Simulation summary

formula; space group; case; functional; total magnetic moment per atom [μ_B/atom]
Fe1 H3 Na1; P63/mmc, No. 194; spins 90° spiral; PBEsol; 0.00
NiWO4; P2/c; at 8 GPa; PBEsol+U; 0.33